Calculated properties

1. third intermediate along the hydrolysis pathway of SiO2 in water, modeled as Si-O bond cleavage in the Si(OH)2F-OSi(OH)3 cluster, 6 further explicit waters, in pure water, associative path; at this point: adduct: B3LYP-D4/C-PCM Si–O distance to the leaving group 1.984 Å
2. transition state of the gas-phase ligand metathesis of HfH2(CH3O)2 with SiH4 yielding HfH3(CH3O) and SiH3OCH3, singlet path: ωB97X-D3(BJ) Si-O distance (forming bond) 1.86 Å, Mayer bond order (MBO) of the Si–O bond being formed 0.57
3. SiO2 model cluster Si(OH)3-OSiH3 at the second transition state of its silicon–oxygen bond scission by H3PO4 in aqueous medium, no further explicit waters, etchant at 1 mol/L, associative path; at this point: Si-O breaks: B3LYP-D4/C-PCM Si–O distance to the leaving group 2.321 Å, magnitude of the imaginary frequency ν‡ 98 1/cm
4. the first transition state in the aqueous cleavage of the Si-O bond of SiH(CH3)2-OSiH3 (a cluster model of a silylated oxide or low-k film) by OH⁻, 3 further explicit waters, etchant at 1 mol/L, associative path; at this point: Si-O forms: B3LYP-D4/C-PCM Si–O distance to the leaving group 1.715 Å, magnitude of the imaginary frequency ν‡ 85 1/cm, Si-O distance (forming bond) 2.611 Å, angle between the forming bond and the leaving-group bond 171 °
5. first intermediate of Si-O bond rupture in SiF3-OSiH3 (cluster representation of SiO2) by H2O2 with an intact O-O bond, in water, 3 further explicit waters, etchant at 1 mol/L, associative path; at this point: adduct: B3LYP-D4/C-PCM Si–O distance to the leaving group 1.640 Å
6. intermediate formed during Si–O scission of Si(OH)3-OSi(OSiH3)3 (SiO2 model cluster) by OH⁻ in water, 3 further explicit waters, etchant at 1 mol/L, associative path; at this point: adduct: B3LYP-D4/C-PCM Si–O distance to the leaving group 1.768 Å
7. the fourth transition state in the aqueous cleavage of the Si-O bond of SiF3-OZr(OH)3 (a cluster model of a silicate of Zr) by HF2⁻, 3 further explicit waters, etchant at 1 mol/L, associative path; at this point: Si-O breaks: B3LYP-D4/C-PCM Si–O distance to the leaving group 3.149 Å, magnitude of the imaginary frequency ν‡ 77 1/cm
8. the third transition state in the aqueous cleavage of the Si-O bond of Si(OSiH3)(OH)2-OSiH3 (a cluster model of SiO2) by H3PO4, 6 further explicit waters, etchant at 1 mol/L, associative path; at this point: Si-O breaks: B3LYP-D4/C-PCM Si–O distance to the leaving group 2.331 Å, magnitude of the imaginary frequency ν‡ 90 1/cm
9. the second intermediate in the aqueous cleavage of the Si-O bond of SiF3-OSi(OH)3 (a cluster model of SiO2) by water (helped by acetic acid), 3 further explicit waters, etchant at 1 mol/L, associative path; at this point: adduct: B3LYP-D4/C-PCM Si–O distance to the leaving group 1.723 Å
10. TS3 structure on the Si–O cleavage pathway of Si(OH)2F-OSiH3 (a molecular model of SiO2) reacting with HF in water, 6 further explicit waters, etchant at 1 mol/L, associative path; at this point: Si-O breaks: B3LYP-D4/C-PCM Si–O distance to the leaving group 2.207 Å, magnitude of the imaginary frequency ν‡ 147 1/cm
11. first transition state in the aqueous cleavage of the Si-O bond of Si(OSiH3)(OH)2-OH (a cluster model of SiO2) by F⁻ with NH4⁺, 3 further explicit waters, etchant at 1 mol/L, its parts already together, associative path; at this point: Si-F forms: B3LYP-D4/C-PCM Si–O distance to the leaving group 1.658 Å, magnitude of the imaginary frequency ν‡ 158 1/cm, Si-F distance (forming bond) 2.284 Å, angle between the forming bond and the leaving-group bond 79 °
12. first transition state in the aqueous cleavage of the Si-O bond of Si(C6H5)(OH)2-OSiH3 (a cluster model of a low-k film or a silane's monolayer) by HF with H3O⁺, 3 further explicit waters, etchant at 1 mol/L, its parts already together, associative path; at this point: Si-F forms and 2 H transfers: B3LYP-D4/C-PCM Si–O distance to the leaving group 1.640 Å, magnitude of the imaginary frequency ν‡ 164 1/cm, Si-F distance (forming bond) 2.131 Å, angle between the forming bond and the leaving-group bond 83 °
13. the third transition state in the aqueous cleavage of the Si-O bond of Si(OSiH3)2F-OSiH3 (a cluster model of SiO2) by acid hydrolysis with H3O⁺, 3 further explicit waters, etchant at 1 mol/L, associative path; at this point: Si-O breaks: B3LYP-D4/C-PCM Si–O distance to the leaving group 2.268 Å, magnitude of the imaginary frequency ν‡ 117 1/cm
14. third intermediate in the aqueous cleavage of the Si-O bond of Si(C6H5)(OH)2-OSiH3 (a cluster model of a low-k film or a silane's monolayer) by HF with H3O⁺, 3 further explicit waters, etchant at 1 mol/L, its parts already together, associative path; at this point: adduct: B3LYP-D4/C-PCM Si–O distance to the leaving group 1.994 Å, Si–F bond distance (new bond) 1.691 Å, ∠(new bond, bond to LG) 174 °
15. third intermediate in the aqueous cleavage of the Si-O bond of Si(OH)3-OH by water (helped by NH3), 3 further explicit waters, etchant at 1 mol/L, associative path; at this point: adduct: B3LYP-D4/C-PCM Si–O distance to the leaving group 1.856 Å
16. first transition state in the aqueous cleavage of the Si-O bond of Si(NH2)2(OH)-OSiH3 (a cluster model of silicon oxynitride) by water (helped by NH3), 3 further explicit waters, etchant at 1 mol/L, associative path; at this point: Si-O forms and H transfer: B3LYP-D4/C-PCM Si–O distance to the leaving group 1.649 Å, magnitude of the imaginary frequency ν‡ 142 1/cm, Si-O distance (forming bond) 2.361 Å, angle between the forming bond and the leaving-group bond 82 °
17. the first transition state in the aqueous cleavage of the Si-O bond of Si(OH)F2-OSiH3 (a cluster model of SiO2) by acid hydrolysis with H3O⁺, 4 further explicit waters, etchant at 1 mol/L, associative path; at this point: Si-O forms: B3LYP-D4/C-PCM Si–O distance to the leaving group 1.603 Å, magnitude of the imaginary frequency ν‡ 162 1/cm, Si-O distance (forming bond) 2.227 Å, angle between the forming bond and the leaving-group bond 85 °
18. fourth intermediate in the aqueous cleavage of the Si-O bond of Si(OSiH3)F2-OSiH3 (a cluster model of SiO2) by F⁻, 6 further explicit waters, etchant at 1 mol/L, associative path; at this point: adduct: B3LYP-D4/C-PCM Si–O distance to the leaving group 1.913 Å
19. the first intermediate in the aqueous cleavage of the Si-O bond of Si(CF3)(OH)2-OSiH3 (a cluster model of a low-k film or a silane's monolayer) by water, 3 further explicit waters, in pure water, associative path; at this point: adduct: B3LYP-D4/C-PCM Si–O distance to the leaving group 1.651 Å
20. the third transition state in the aqueous cleavage of the Si-O bond of Si(OH)2F-OSi(OH)3 (a cluster model of SiO2) by water (helped by HF), 3 further explicit waters, etchant at 1 mol/L, associative path; at this point: Si-O breaks: B3LYP-D4/C-PCM Si–O distance to the leaving group 2.286 Å, magnitude of the imaginary frequency ν‡ 126 1/cm
21. first intermediate in the aqueous cleavage of the Si-O bond of SiF3-OSiH3 (a cluster model of SiO2) by acid hydrolysis with H3O⁺, 1 further explicit water, etchant at 1 mol/L, associative path; at this point: adduct: B3LYP-D4/C-PCM Si–O distance to the leaving group 1.655 Å
22. TS3 (aq.) of Si-O hydrolysis in cluster Si(OH)F2-OSiH3 modelling SiO2 under acid, H3O⁺, 2 further explicit waters, etchant at 1 mol/L, associative path; at this point: H transfer: B3LYP-D4/C-PCM Si–O distance to the leaving group 1.830 Å, magnitude of the imaginary frequency ν‡ 189 1/cm
23. first transition state in the aqueous cleavage of the Si-O bond of Si(CH=CH2)(CH3)2-OSiH3 (a cluster model of a silylated oxide or low-k film) by F⁻, 3 further explicit waters, etchant at 1 mol/L, associative path; at this point: Si-F forms: B3LYP-D4/C-PCM Si–O distance to the leaving group 1.747 Å, magnitude of the imaginary frequency ν‡ 110 1/cm, Si-F distance (forming bond) 2.362 Å, angle between the forming bond and the leaving-group bond 173 °
24. first transition state in the aqueous cleavage of the Si-O bond of Si(OH)3-OAs(OH)2 (a cluster model of arsenic-doped oxide) by water (helped by NH3), 3 further explicit waters, etchant at 1 mol/L, associative path; at this point: Si-O forms and H transfer: B3LYP-D4/C-PCM Si–O distance to the leaving group 1.665 Å, magnitude of the imaginary frequency ν‡ 709 1/cm, Si-O distance (forming bond) 1.952 Å, angle between the forming bond and the leaving-group bond 87 °
25. the first transition state in the aqueous cleavage of the Si-O bond of Si(OH)F2-OSiH3 (a cluster model of SiO2) by H3PO4, no further explicit waters, etchant at 1 mol/L, associative path; at this point: Si-O forms: B3LYP-D4/C-PCM Si–O distance to the leaving group 1.612 Å, magnitude of the imaginary frequency ν‡ 135 1/cm, Si-O distance (forming bond) 2.214 Å, angle between the forming bond and the leaving-group bond 83 °
26. first intermediate in the aqueous cleavage of the Si-O bond of Si(CH3)2-O in the ring Si(CH3)2O(SiH2O) (a cluster model of a low-k organosilicate) by H3PO4, 3 further explicit waters, etchant at 1 mol/L, associative path; at this point: adduct: B3LYP-D4/C-PCM Si–O distance to the leaving group 1.763 Å
27. the second intermediate in the aqueous cleavage of the Si-O bond of Si(NH2)(OH)2-OSiH3 (a cluster model of silicon oxynitride) by HF with HCl, 3 further explicit waters, etchant at 1 mol/L, its parts already together, associative path; at this point: adduct: B3LYP-D4/C-PCM Si–O distance to the leaving group 1.861 Å, Si–F bond distance (new bond) 1.634 Å, ∠(new bond, bond to LG) 87 °
28. first transition state in the aqueous cleavage of the Si-O bond of Si(OSiH3)2F-OSiH3 (a cluster model of SiO2) by NH2OH (by its O), 3 further explicit waters, etchant at 1 mol/L, associative path; at this point: Si-O forms: B3LYP-D4/C-PCM Si–O distance to the leaving group 1.626 Å, magnitude of the imaginary frequency ν‡ 109 1/cm, Si-O distance (forming bond) 2.396 Å, angle between the forming bond and the leaving-group bond 79 °
29. second transition state in the aqueous cleavage of the Si-O bond of Si(OH)3-OH by water (helped by HF), 3 further explicit waters, etchant at 1 mol/L, associative path; at this point: H transfer: B3LYP-D4/C-PCM Si–O distance to the leaving group 1.686 Å, magnitude of the imaginary frequency ν‡ 341 1/cm
30. first transition state in the aqueous cleavage of the Si-O bond of Si(OH)3-OPO(OH)2 (a cluster model of phosphosilicate glass) by HF with HCl, 3 further explicit waters, etchant at 1 mol/L, its parts already together, associative path; at this point: Si-F forms and H transfer: B3LYP-D4/C-PCM Si–O distance to the leaving group 1.666 Å, magnitude of the imaginary frequency ν‡ 162 1/cm, Si-F distance (forming bond) 2.139 Å, angle between the forming bond and the leaving-group bond 83 °
31. second transition state for Si–O bond cleavage by aqueous F⁻ in the SiO2 cluster model Si(OH)2F-OSi(OH)3, 6 further explicit waters, etchant at 1 mol/L, associative path; at this point: Si-O breaks: B3LYP-D4/C-PCM Si–O distance to the leaving group 2.569 Å, magnitude of the imaginary frequency ν‡ 95 1/cm
32. the third intermediate in the aqueous cleavage of the Si-O bond of Si-OH at a corner of the cage Si4O6, whose other corners bear H (a cluster model of SiO2) by water (helped by H3PO4), 3 further explicit waters, etchant at 1 mol/L, associative path; at this point: adduct: B3LYP-D4/C-PCM Si–O distance to the leaving group 1.858 Å